monoclinic Mo2 S3 Se3 Ta1 (space group Cm) / r2SCAN+D3(BJ) / average distance from the Ta site to its 6 nearest neighbors: 2.469 angstrom
monoclinic Pt2 Se8 Sn1 Ta1 (space group P2/m) / r2SCAN+rVV10 / average distance from the Ta site to its 6 nearest neighbors: 2.603 angstrom
VTa5C6 (space group C2/m) / r2SCAN / average distance from the Ta site to its 6 nearest neighbors: 2.218 angstrom